Within DFT-r2SCAN, ZnScInSnO₆ (#146) is found to have a net magnetic moment μ of 0.00 Bohr magnetons per atom. ordered Rb₀.₅Na₀.₅H₃N₄O₁₂ (#146) was studied in r2SCAN+D3, where its net magnetic moment μ equals 0.00 Bohr magnetons per atom. Zr₂NbC₃ (#71) was studied in DFT-r2SCAN, where its net magnetic moment μ equals 0.00 Bohr magnetons per atom. CaCdTe₂ (#166) was studied in G0W0@r2SCAN (with r2SCAN's spin-orbit coupling added), where its calculated G0W0+SOC direct band gap equals 2.65 eV and its calculated minimum direct gap minus fundamental gap from G0W0 with spin-orbit coupling equals 0.30 eV. Ni(BF₄)F (#82) was studied in r2SCAN+U+rVV10 (remark: the magnetic order is undecided), where its largest atomic magnetic moment equals 1.75 μ_B, its J_s equals 0.31 T and its E(lowest non-FM order) − E(FM) equals 0.0 meV per magnetic atom. Cs₂TeSe₂ (#36) was studied in r2SCAN+rVV10, where its formation enthalpy equals -1.04 eV/atom. Within r2SCAN+U, CuNb₂O₆ (#71) is found to have a largest atomic magnetic moment of 0.69 μ_B, a J_s of 0.00 T and an E(lowest non-FM order) − E(FM) of -6.6 meV per magnetic atom. Within r2SCAN+rVV10, Zr2O3Te (Pca21) is found to have a formation enthalpy of -3.08 eV/atom. Within DFT-HSE06, Ba₆HfSn₅O₁₈ (#164) is found to have a V/N of 14.1 Å^3/atom. Within DFT-r2SCAN, Ga₂Ge₂AsTe (#164) is found to have an incompressibility of 32 GPa. As_Ti in ordered SrZr₀.₅Ti₀.₅O₃ (#14) was studied in the study of a defect in HSE06 (with r2SCAN's lattice and size correction), where its HSE06 depth of the As donor level below the CBM equals 0.41 eV, its HSE06 defect acceptor level above the VBM equals 3.85 eV and its HSE06 ionization energy of the deepest defect level, measured from the nearer band edge equals 0.41 eV. Within r2SCAN+U, CuMg28MnO32 (P4/mmm) is found to have an incompressibility of 158 GPa. RuInGa₂ (#136) was studied in r2SCAN+rVV10, where its modulus of rigidity (G) equals 64 GPa and its tensile modulus equals 160 GPa. Ca₅La₆PdGa₁₈O₆S₃₆ (#1) was studied in DFT-HSE06, where its net magnetic moment μ equals 0.00 Bohr magnetons per atom. brannerite-type MnV2O6 (C2/m) was studied in r2SCAN+U, where its incompressibility equals 78 GPa. the Rb₂Na(112̄2) surface (#194) was studied in r2SCAN+rVV10 (remark: perhaps lowered by a distortion), where its surface formation energy equals 0.09 J/m².